| compound | case | theory | remark | result |
|---|---|---|---|---|
| amorphous HfO₂ surface bearing 6.7 OH groups per nm² | reaction HfCl4 → HfCl3* + Cl* at a full inhibitor layer of 1,2-ethanedithiol (bound by ethanedithiol + OH* → C2H5S2* + H2O; 3.3 per nm²), less one molecule per cell,, 1.19 nm² cell, gas at 10 Pa | transition-state theory on ωB97M-V//r2SCAN+rVV10 | not checked against measurements; from a constrained structure, not a true saddle; one patch of a glass that a learned potential made; the inhibitors move aside, over an unknown barrier; the product can fall back, so it assumes a further step that takes 1 s; the top may be a constrained point on the way into the layer; with estimated vibrations | log10 of the site-normalised net rate (s⁻¹) at 150 °C, parallel reactions not considered 0.1; log10 of the site-normalised net rate (s⁻¹) at 250 °C, parallel reactions not considered 0.1; log10 of the site-normalised net rate (s⁻¹) at 350 °C, parallel reactions not considered -0.8 |
| bare TiN(100) | dicarbonyl(methylcyclopentadienyl)(nitrosyl)molybdenum adsorbed on a full inhibitor layer of aniline (bound by aniline → C6H6N* + ½ H2; 4.5 per nm²), 1.78 nm² cell, gas at 10 Pa | transition-state theory on r2SCAN+rVV10 | not checked against measurements; its electronic state is in doubt; with estimated vibrations | log10(equilibrium coverage) of the molecularly adsorbed species at 250 °C, as a fraction of sites and with reactions neglected -9.8 |